Computed values

According to DFT (r2SCAN), the C_O-N_O associate in bixbyite indium oxide (space group Ia-3) (in its lowest form at each charge) (remark: not checked against measurements) has a lowest principal value of the elastic dipole (positive if it expands the crystal) (charge +3, Fermi level at the valence band top) of 13.1 eV, a middle principal value of the elastic dipole (positive if it expands the crystal) (charge +3, Fermi level at the valence band top) of 14.2 eV and a highest principal value of the elastic dipole (positive if it expands the crystal) (charge +3, Fermi level at the valence band top) of 16.4 eV.
According to DFT (r2SCAN), V_O defect in amorphous In-Zn oxide, In/Zn = 1/1 (mean over samples) (remark: a learned potential made the glass; not checked against measurements) has a long-range migration barrier from the deepest site (charge +2) of 1.15 eV.
At the rev-vdW-DF2 level, SiH2F/NiSi(111) with mixed Ni/Si termination shows a shortest bond from adsorbate Si to surface Si of 2.35 Å, a F-Si bond length within the adsorbate of 1.62 Å and a Si-H bond length within the adsorbate of 1.49 Å.
According to DFT (r2SCAN), the Al_Ga-N_i associate in wurtzite gallium nitride (charge -1) (remark: such values missed their lab check) has an initial-state N 1s binding-energy shift from the perfect crystal (one atom 3.2 Å from the defect's centre, the higher in value of 2 sorts there) of -0.48 eV and an initial-state N 1s binding-energy shift from the perfect crystal (one atom 3.3 Å from the defect's centre) of -0.50 eV.
According to ωB97M-V//ωB97X-D3(BJ), gaseous SbOF2 (name: difluorooxoantimony) has a O 2p share of the extra electron's orbital in the relaxed anion of 74 %, a Sb 5s share of the extra electron's orbital in the relaxed anion of 9 %, a Sb 5p share of the extra electron's orbital in the relaxed anion of 7 %, a F 2p share of the extra electron's orbital in the relaxed anion of 7 % and a root-mean-square radius of the extra electron's orbital in the relaxed anion of 1.6 Å.
At the PBE0-D3(BJ) level, gaseous BH3(NH2Me) shows a dipole moment of 5.27 D, a HOMO energy of -7.75 eV, a calculated HOMO-LUMO gap of 7.12 eV, a zero-point energy of 259.7 kJ/mol, a standard entropy at 298 K of 279 J/(mol K) and a harmonic wavenumber of the strongest infrared band of 2485 cm-1.
At the r²SCAN+rVV10 level, polar orthorhombic (Pca21) ZrO2 with Ba on 6.25% of the cation sites and compensating vacancies on 3.12% of the O sites ((001) film at +2% biaxial strain, one quasi-random Zr30Ba2O62 cell) shows an effective coordination number of Ba of 6.9, a mean bond length of Ba of 2.633 Å, an effective coordination number of Zr of 6.3, a mean bond length of Zr of 2.146 Å, an effective coordination number of O of 3.1 and a mean bond length of O of 2.148 Å.
According to HSE06 ΔSCF on r²SCAN+rVV10 geometries, an N atom (in Cl4H2NSi2; bonded to 2 H and Si; donating an H bond to N) of the adsorbed product of the step N-Si(SiCl3)Cl2* + NH3 → N-Si(SiCl3)Cl(NH2)* + HCl (earlier: Si2Cl6 binds at N-H and loses Cl as HCl; SiCl3 = trichlorosilyl) on β-Si3N4(0001) slab terminated by 6.0 NH2 and 6.0 NH per square nanometer of surface (coverage 0.67 per nm²) (remark: not checked against measurements; the product may have lower forms) has a core-level N 1s binding-energy shift (relative to N bonded to 3 H in gaseous NH3) of -3.03 eV.